| Compound | Space group | Case | Functional | Remark | Result | measured |
|---|---|---|---|---|---|---|
| hexagonal AlN | P6$_{3}$mc, no. 186 | brittle cleavage parallel to the (01-12) crystallographic plane, wurtzite structure, a corrugated cut whose sides interlock by 0.61 Å, with N outermost on both sides | r2SCAN meta-GGA | this cut was chosen for its relaxed work, and a flat one may break fewer bonds | largest local moment μ$_{max}$ for a cleavage gap opened by 1.9 Å without relaxation 0.49 μ_B; largest local moment μ$_{max}$ for a cleavage gap opened by 2.6 Å without relaxation 0.53 μ_B; largest local moment μ$_{max}$ for a cleavage gap opened by 3.6 Å without relaxation 0.70 μ_B | - |
| α-cristobalite SiO2(101) with 4.9 single silanols per nm² | - | reaction O-Mo(NMe2)3* → O-Mo(NMe2)(NMeCH2)* + HNMe2 (hydrogen transfer between ligands; following O-H* + Mo(NMe2)4 → O-Mo(NMe2)3* + HNMe2; the grafted Mo is bonded to one O of the surface), 1.63 nm² cell | transition-state theory on ωB97M-V//r2SCAN+rVV10 with a CCSD(T) cluster correction | not checked against measurements; a spin crossing wasn't calculated | log10 of the rate coefficient for crossing the barrier, in s⁻¹, at 100 °C -6.6; log10 of the rate coefficient for crossing the barrier, in s⁻¹, at 200 °C -2.6; log10 of the rate coefficient for crossing the barrier, in s⁻¹, at 300 °C 0.0; log10 of the rate coefficient for crossing the barrier, in s⁻¹, at 400 °C 1.8 | - |
| solid Co(C10H20N3S2)3 (C10H20N3S2 has SMILES CCN(CC)C(=S)N=C([S-])N(CC)CC) | - | 4 formula units per primitive cell of the P21/c molecular crystal | r2SCAN+rVV10//rev-vdW-DF2 | the same calculation in rev-vdW-DF2 missed its lab check on differences between like compounds | ΔE$_{sub}$ (static, no vibrations) 271.2 kJ mol⁻¹; molar enthalpy of sublimation at T = 298 K, taken as the electronic sublimation energy minus 2RT 266.3 kJ mol⁻¹ | - |
| formation of cyclo[CCHCHCHCHCH]* and H* from C$_{6}$H$_{6}$* on the (10-11) surface of Ru | - | - | rev-vdW-DF2 | this method missed its lab check | activation energy from the adsorbed reactant 0.57 eV; apparent activation barrier, referenced to the gas-phase reactant -2.10 eV | - |
| a-InGaZnO$_{4}$ | - | O atom (bonded to 1 In and 2 Ga at 1.83 to 2.13 Å), quenched, defect-free, sample ID 7 | LAK on r2SCAN geometries | such values missed their lab check; a learned potential made the glass | nuclear quadrupole coupling constant C_Q of ¹⁷O 4.80 MHz | - |
| a-InGaZnO (In:Ga:Zn = 4:2:3) | - | O atom (bonded to 1 Ga and 3 Zn; 3.40 Å from the defect) at an O vacancy holding one H (charge -1; as H on metal; the missing O was bonded to 3 In; nearest metals In at 1.4 Å, In at 2.1 Å, In at 2.3 Å, Zn at 2.9 Å and Zn at 3.3 Å) | r2SCAN meta-GGA | such values missed their lab check; a learned potential made the glass; it may ionize in a larger cell; metals trap two of the electrons, and in HSE06 such forms are almost never as stable as charge +1 | nuclear quadrupole coupling constant C_Q of ¹⁷O -3.79 MHz; asymmetry parameter η of the electric field gradient tensor 0.57 | - |
| reaction Al(CH3)2* + TiI4* → Al(CH3)2I* + TiI3* on the Al-terminated Al3Ti(110) surface | - | - | optB88-vdW//rev-vdW-DF2 | this method puts whole depositions too far uphill; an adsorbate has partly split | reaction energy relative to isolated adsorbed species, without coadsorbate interactions -0.01 eV | - |
| ZnSe | - | C on the Zn site (C$_{Zn}$) | r2SCAN meta-GGA | this charge state isn't settled | QTAIM charge of the C atom with the defect in the +2 charge state -0.38 e; QTAIM charge of the C atom with the defect in the +1 charge state -0.39 e; QTAIM charge of the C atom with the defect in the 0 charge state -0.16 e; QTAIM charge of the C atom with the defect in the -1 charge state -0.72 e; QTAIM charge of the C atom with the defect in the -3 charge state -0.96 e | - |
| orthorhombic ZrOsSi | Pnma, no. 62 | r²SCAN geometry, b < a < c setting | LAK + Boltzmann transport with a constant mean free path | not checked against measurements; its Fermi surface is small, so slight doping could change this greatly; it has a gap, or nearly one, in some functional, so may be no metal | orbital MR (B ⊥ I, Bλ = 100 T nm, three-axis average) 2.9 %; orbital MR (B ⊥ I, Bλ = 1000 T nm, three-axis average) 120 %; relative resistivity change from orbital motion in a longitudinal magnetic field, averaged over three axes at Bℓ = 100 T nm 0.41 %; relative resistivity change from orbital motion in a longitudinal magnetic field, averaged over three axes at Bℓ = 1000 T nm 5.2 % | - |
| δ-TaN | Fm-3m | - | RPBE | the lattice has imaginary phonons at 295 K in one or more functionals | length of lattice vector a 4.4392 Å | a = 4.323 Å (cubic, powder) |
| Ge on In's site beside a vacancy of Se in free-standing monolayer InSe | - | - | rev-vdW-DF2 | - | favored charge state with the Fermi energy at the gap centre 0.00 e | - |
| Σ57 (871)[-111] symmetric tilt grain boundary in fcc Ir | - | - | LAK + Landauer transport | the same calculation in r2SCAN missed its lab check | AR 0.380 fΩ m²; electron reflection coefficient R (mean) 43.0 %; conductance per area from the Landauer formula 1.131 ×10¹⁵ S/m² | - |
| the reaction CH2NH2* → CH2NH* + H* on Ni-terminated δ-Ni2Si(100) (axes b < a < c) | - | - | RPBE//rev-vdW-DF2 | not checked against measurements | reaction energy relative to isolated adsorbed species, without coadsorbate interactions 0.23 eV | - |
| amorphous Al$_{2}$O$_{3}$ with 7.2×10¹⁴ OH/cm² | - | reaction AlMe3 → AlMe2* + Me* (AlMe3 = trimethylaluminium), supercell area of 1.11 nm² | r2SCAN+rVV10 | one patch of a glass that a learned potential made; other bonds change too; the slab has a lower form | net Bader charge of the reacting O atom at the TS -1.72 e; net Bader charge of the reacting C atom at the TS -0.74 e | - |
| H interstitial in amorphous In-Zn-O (In:Zn = 5:1) | - | Δμ = 0 relative to ½H$_{2}$, E$_{F}$ = CBM, sample 1 with 174 atoms | HSE06 (relaxed in HSE06) | a learned potential made the glass; the activation energy is too high, to judge by measurements | formation plus migration energy for long-range diffusion, from the lowest-energy site, charge state +1 -0.34 eV | - |
| reaction Mo((CH3)3CNH)(NH)* → Mo((CH3)3CN)(NH)* + H* on Mo/N-terminated β-Mo2N(001) | - | - | rev-vdW-DF2 | the barrier may be too low, as DFT didn't follow the whole path | N–H distance in the transition state, breaking bond 1.45 Å; ν‡ (magnitude of the imaginary frequency, fixed slab) 1239 cm⁻¹; total net Bader charge of the adsorbed species in the TS geometry -0.72 e; ZPE correction to the forward barrier -0.16 eV | - |
| pristine TiN(100) against an amorphous SiO$_{2}$ surface carrying 4.1 OH groups per nm² | - | initial uptake of RuO4 after the inhibitor thiophene (100 Pa; a full layer wherever it stays), at 10 Pa precursor | transition-state theory on r2SCAN+rVV10 (no better than guessing on published processes) | this method missed its lab check on sticking probabilities; first steps on ideal surfaces, not a film's selectivity; one patch of a glass that a learned potential made; the limits are for a further step that takes 1 s or no time; the slab has a lower form; this approach missed its lab check on selectivity | lower end of the estimated range of log10 of the TiN(100) versus SiO$_{2}$ uptake-rate ratio at 150 °C 11.3; lower end of the estimated range of log10 of the TiN(100) versus SiO$_{2}$ uptake-rate ratio at 250 °C 10.0; lower end of the estimated range of log10 of the TiN(100) versus SiO$_{2}$ uptake-rate ratio at 350 °C 9.1; upper estimate of the log10 relative uptake rate, TiN (100) versus SiO$_{2}$, at 150 °C 23.4; upper estimate of the log10 relative uptake rate, TiN (100) versus SiO$_{2}$, at 250 °C 22.0; upper estimate of the log10 relative uptake rate, TiN (100) versus SiO$_{2}$, at 350 °C 21.1 | - |
| PF$_{3}$ adsorbed on the Si-precovered (13.0 nm⁻²), Ni/Si-terminated (111) surface of NiSi | - | A = 1.54 nm² | RPBE//rev-vdW-DF2 | the same calculation in rev-vdW-DF2 missed its lab check on clean surfaces; the search may have missed a lower arrangement of the layer; the clean surface's cell may differ in width | weakening of adsorption relative to the clean surface (positive if weaker) 0.56 eV | - |
| complex formation step NH$_{2}$OH + [Fe(NH$_{2}$OH)(H$_{2}$O)$_{5}$]³⁺ ⇌ [Fe(NH$_{2}$OH)$_{2}$(H$_{2}$O)$_{4}$]³⁺ + H$_{2}$O in aqueous medium | - | ligand, in any protonation state: hydroxylamine | r2SCAN-D4/SMD//B3LYP-D4 with no outer waters | the same calculation in ωB97M-V/SMD missed its lab check; the method's mean absolute error on like measurements is 8.8 log units | log10 of the stability constant at 25 °C 7.8 | - |
| the gas-phase dissociation Ti(NEtMe)4 → Ti(NEtMe)3 + NEtMe | - | - | r2SCAN-D4//ωB97X-D3(BJ) | not checked against measurements | D_0 3.31 eV | - |
| bixbyite In2O3 | Ia-3 | N on O's site, neutral, 1 unpaired electron, 1e20 defects/cm³, 300 K, relaxation-time approximation | PBEsol (partly with r2SCAN force constants) + T-matrix and Boltzmann transport | the same calculation in r2SCAN missed its lab check; leaves out scattering by the defect's spin or reorientation | phonon frequency at 50% cumulative lattice thermal conductivity 1.5 THz; Λ$_{ph}$ at 50% cumulative κ$_{ph}$ 120 nm | - |
| Si-adsorbed NiAl(110) surface in the CsCl structure, 1 Si atom per cell | - | simulation cell covering 93 Å² of surface | r2SCAN meta-GGA | not checked against measurements | fraction of reflected electrons with conserved in-plane wavevector 0.57; R$_{inter}$ (fraction of electrons reflected into another band) 0.08 | - |
| hydroxylated anatase TiO2(001), with 4.7 terminal OH per nm² | - | surface O atom (bonded to 2 Ti, and to Ti of the adsorbate; 1.0 Å below the adsorbate-free surface's top heavy atom) beside the adsorbed product of the step O-TiCl3* + H2O → O-TiCl2(OH)* + HCl (earlier: TiCl4 binds at O-H and loses Cl as HCl), coverage 0.78 per nm² | r2SCAN ΔSCF on r2SCAN+rVV10 geometries | its lab check passed, but had no case like this; the real surface's full reconstruction is left out; the product may have lower forms | O 1s binding energy (referenced to the vacuum level of the adsorbate-free surface, calibrated to one measured line) 535.68 eV; ΔBE(O 1s) vs. the substrate peak 0.03 eV; O 1s core-level shift excluding final-state screening, relative to the same line of the substrate -0.18 eV; ΔBE_final(O 1s) vs. substrate peak 0.21 eV | - |
| gaseous Mo(OSi(OSiH3)3)(OH)F4 | - | - | ωB97X-D3(BJ) | - | molecular dipole moment 3.56 D | - |
| gas-phase reaction P(OEt)3 + H2O → P(OH)(OEt)2 + EtOH | - | - | ωB97M-V//PBE0-D3(BJ) | not checked against measurements | reaction enthalpy at 298 K 10.0 kJ mol⁻¹; Gibbs free energy of reaction at 298 K and 1 bar 2 kJ mol⁻¹; Gibbs free energy of reaction at 500 K and 1 bar -5 kJ mol⁻¹; Gibbs free energy of reaction at 700 K and 1 bar -13 kJ mol⁻¹ | - |
| vapor-phase conversion of SiHCl$_{3}$ and BH$_{3}$ into SiH$_{2}$Cl$_{2}$ and BH$_{2}$Cl by exchange of ligands | - | - | transition-state theory with Eckart tunneling on PBE0-D3(BJ)//ωB97X-D3(BJ) | not checked against measurements | log10 rate constant (cm3 molecule-1 s-1, 100 °C, high-P limit) -18.0; log10 rate constant (cm3 molecule-1 s-1, 200 °C, high-P limit) -17.0; log10 rate constant (cm3 molecule-1 s-1, 300 °C, high-P limit) -16.3; log10 rate constant (cm3 molecule-1 s-1, 400 °C, high-P limit) -15.8 | - |
| CNH(ads) → CN(ads) + H(ads) on the Mo(111) surface | - | - | harmonic transition-state theory on RPBE//rev-vdW-DF2 | - | log10(k$_{f}$/s⁻¹) at 200 °C 4.3; log10(k$_{f}$/s⁻¹) at 300 °C 5.9; log10(k$_{f}$/s⁻¹) at 400 °C 7.0; log10(k$_{rev}$/s⁻¹) at 300 °C, per site at unit coverages -0.5 | - |
| F atom elimination from MoHF$_{2}$ upon gas-phase electron capture to leave the MoHF⁻ anion | - | - | r2SCAN-D4//ωB97X-D3(BJ) | not checked against measurements | thermodynamic threshold energy at 0 K 4.14 eV | - |
| the aqueous equilibrium [Fe(OH)3(H2O)3] ⇌ [Fe(OH)4]⁻ + 2 H2O + H⁺ | - | - | r2SCAN-D4/SMD//B3LYP-D4 with 12 explicit outer waters | the same calculation in ωB97M-V/SMD missed its lab check; the method's mean absolute error on like measurements is 2.6 log units | acid dissociation constant (pKa) at 25 °C 6.0 | - |
| monoclinic HfO$_{2}$ | - | Cu on the Hf site (Cu$_{Hf}$), charge -3, atom: O with 2 Hf at 1.95 to 2.02 Å and 1 Cu at 1.97 Å, 2.0 Å from the defect | r2SCAN meta-GGA | - | O Bader charge q (ground state) -1.25 e; change in O Bader charge relative to the perfect crystal 0.05 e | - |
| bare C54-TiSi$_{2}$(001) slab | - | reaction HfCl4 → HfCl3* + Cl* at a full inhibitor layer of acetylacetone (enol) (bound by Hacac → C5H7O2* + H*; 2.6 per nm²), less one molecule per cell,, in-plane cell area 1.57 nm², pressure of the gas 10 Pa | transition-state theory on r2SCAN+rVV10 | not checked against measurements; from a constrained structure, not a true saddle; the slab has a lower form; with estimated vibrations | Arrhenius E$_{a}$ of the reaction from the adsorbed state at 250 °C 0.39 eV; base-10 logarithm of the Arrhenius A factor for reaction from the adsorbed precursor state in s⁻¹ at 250 °C 13.1; log10 of the rate constant from the adsorbed state in s⁻¹ at 250 °C 9.4; base-10 logarithm of the reverse rate coefficient in s⁻¹ at 250 °C 11.9; log10 of the site-normalized forward reaction rate in s⁻¹ at 250 °C, treating the reaction as irreversible 4.1 | - |
| polar orthorhombic (Pca21) HfO2 with Sr on 3.12% of the cation sites and compensating vacancies on 1.56% of the O sites | - | (111) film at 0% biaxial strain, one quasi-random Hf31SrO63 cell, uniform polarization reversal with oxygen crossing the cation planes, through Pbcm | DFT (PBEsol) | not checked against measurements | transition-state energy for polarization switching, relative to the initial polar state 161.8 meV per formula unit; ΔE between final and initial polarization states, E$_{final}$ − E$_{initial}$, with dopants kept on their original sites -0.1 meV per formula unit; half of the polarisation reversal 2P_s along the c-axis 65.7 μC/cm2 | - |